Simulation summary

According to r²SCAN+rVV10, C16H12Cl2CoN8 in P-1 has an elastic modulus c11 of 26.7 GPa, an elastic modulus c12 of 13.4 GPa, an elastic modulus c13 of 12.7 GPa, an elastic modulus c22 of 50.4 GPa, an elastic modulus c23 of 8.3 GPa and an elastic modulus c33 of 41.0 GPa. According to r²SCAN, Sc2MgPd4Ga in R-3m has an elastic modulus c11 of 185 GPa, an elastic modulus c12 of 99.8 GPa, an elastic modulus c13 of 90.0 GPa, an elastic modulus c33 of 197 GPa, an elastic modulus c44 of 26.8 GPa and an elastic modulus c14 of -13.7 GPa. According to r²SCAN, Sr2FeCuSn4 in Amm2 has an elastic modulus c11 of 97.8 GPa, an elastic modulus c12 of 29.5 GPa, an elastic modulus c13 of 45.6 GPa, an elastic modulus c22 of 69.4 GPa, an elastic modulus c23 of 35.8 GPa and an elastic modulus c33 of 99.2 GPa. According to r²SCAN, YNi2Cu3 in P6/mmm has an elastic modulus c11 of 218 GPa, an elastic modulus c12 of 103 GPa, an elastic modulus c13 of 91.7 GPa, an elastic modulus c33 of 262 GPa and an elastic modulus c44 of 62.3 GPa. According to r²SCAN, chalcopyrite CuInS2 in I-42d has an elastic modulus c11 of 94.1 GPa, an elastic modulus c12 of 62.3 GPa, an elastic modulus c13 of 63.3 GPa, an elastic modulus c33 of 96.0 GPa, an elastic modulus c44 of 39.8 GPa and an elastic modulus c66 of 37.7 GPa. At the r²SCAN level, Y2Ir3Si5 in Ibam shows an elastic modulus c11 of 290 GPa, an elastic modulus c12 of 142 GPa, an elastic modulus c13 of 117 GPa, an elastic modulus c22 of 283 GPa, an elastic modulus c23 of 129 GPa and an elastic modulus c33 of 246 GPa. At the r²SCAN+U level, BaMnO(BO3) in Pnma shows an elastic modulus c44 of 67.1 GPa, an elastic modulus c55 of 34.8 GPa and an elastic modulus c66 of 19.1 GPa. At the r²SCAN level, TiRu3P2 in Pmc21 shows an elastic modulus c11 of 382 GPa, an elastic modulus c12 of 194 GPa, an elastic modulus c13 of 158 GPa, an elastic modulus c22 of 471 GPa, an elastic modulus c23 of 172 GPa and an elastic modulus c33 of 330 GPa. At the r²SCAN+rVV10 level, GdFe(CN)6·4H2O in Cmcm shows an elastic modulus c44 of 20.2 GPa, an elastic modulus c55 of 9.1 GPa and an elastic modulus c66 of 8.9 GPa. According to r²SCAN, Ta2NbW8 in C2/m has an elastic modulus c46 of 3.7 GPa. At the r²SCAN+U level, Na3CoO3 in P-1 shows an elastic modulus c11 of 90.5 GPa, an elastic modulus c12 of 31.2 GPa, an elastic modulus c13 of 46.3 GPa, an elastic modulus c22 of 99.6 GPa, an elastic modulus c23 of 35.0 GPa and an elastic modulus c33 of 96.6 GPa. At the r²SCAN level, BaHfWN4 in P2_1/m shows an elastic modulus c44 of 8.8 GPa, an elastic modulus c55 of 24.9 GPa, an elastic modulus c66 of 15.8 GPa, an elastic modulus c15 of -20.7 GPa, an elastic modulus c25 of -5.6 GPa and an elastic modulus c35 of -12.6 GPa. According to r²SCAN+U, Ba3CrSb2O9 in P-3m1 has an elastic modulus c11 of 280 GPa, an elastic modulus c12 of 87.0 GPa, an elastic modulus c13 of 84.0 GPa, an elastic modulus c33 of 286 GPa, an elastic modulus c44 of 94.3 GPa and an elastic modulus c14 of 4.3 GPa. At the r²SCAN level, Hf2ZrN in Cmmm shows an elastic modulus c44 of 37.0 GPa, an elastic modulus c55 of 92.6 GPa and an elastic modulus c66 of 109 GPa. According to r²SCAN, Ca3ScAl8 in R3m has an elastic modulus c11 of 136 GPa, an elastic modulus c12 of 34.1 GPa, an elastic modulus c13 of 34.3 GPa, an elastic modulus c33 of 135 GPa, an elastic modulus c44 of 51.8 GPa and an elastic modulus c14 of 1.7 GPa. At the r²SCAN level, Nb12WO33 in C2 shows an elastic modulus c11 of 294 GPa, an elastic modulus c12 of 128 GPa, an elastic modulus c13 of 80.9 GPa, an elastic modulus c22 of 293 GPa, an elastic modulus c23 of 111 GPa and an elastic modulus c33 of 304 GPa. At the r²SCAN level, ScB3O6 in C2 shows an elastic modulus c46 of -5.2 GPa. According to r²SCAN, Sr3P2O2S6 in P-3m1 has an elastic modulus c11 of 49.3 GPa, an elastic modulus c12 of 30.0 GPa, an elastic modulus c13 of 25.7 GPa, an elastic modulus c33 of 111 GPa, an elastic modulus c44 of 12.5 GPa and an elastic modulus c14 of -3.8 GPa. According to r²SCAN, Cu6Sn5 in C2/c has an elastic modulus c11 of 160 GPa, an elastic modulus c12 of 63.8 GPa, an elastic modulus c13 of 60.1 GPa, an elastic modulus c22 of 156 GPa, an elastic modulus c23 of 66.9 GPa and an elastic modulus c33 of 146 GPa. At the r²SCAN+rVV10 level, BaCaMgP2 in Cmc2_1 shows an elastic modulus c44 of 28.1 GPa, an elastic modulus c55 of 36.5 GPa and an elastic modulus c66 of 45.4 GPa. According to r²SCAN, LaMg2VN4 in Pmn2_1 has an elastic modulus c44 of 40.1 GPa, an elastic modulus c55 of 60.5 GPa and an elastic modulus c66 of 56.1 GPa. According to r²SCAN, Ca5Cu2Rh2O12 in P1 has an elastic modulus c45 of 9.3 GPa, an elastic modulus c46 of 8.0 GPa and an elastic modulus c56 of 15.2 GPa. At the r²SCAN level, NaAmW2O8 in I-4 shows an elastic modulus c11 of 141 GPa, an elastic modulus c12 of 62.4 GPa, an elastic modulus c13 of 44.1 GPa, an elastic modulus c33 of 123 GPa, an elastic modulus c44 of 27.0 GPa and an elastic modulus c66 of 42.0 GPa. At the r²SCAN level, CaRh4P3 in P4/mmm shows an elastic modulus c11 of 286 GPa, an elastic modulus c12 of 152 GPa, an elastic modulus c13 of 95.2 GPa, an elastic modulus c33 of 259 GPa, an elastic modulus c44 of 72.7 GPa and an elastic modulus c66 of 149 GPa.